Computed values

CdCl2 (space group R-3m) by PET-OMat, harmonic, on a structure that the potential relaxed and DFT didn't (remark: without LO-TO splitting) → highest-frequency Γ mode without LO–TO splitting 206 cm^-1